DFT results

* Sc2Ir3Zn (11-20) surface (P-3m1), 13.3 Å film: r2SCAN+SOC vacuum work function 4.4 eV
* 1T-silicon ditelluride, substitutional Ti impurity at the Si site, 1 in 9: HSE06 average DOS within approximately ±0.4 eV of the Fermi level 0.274 states/eV per atom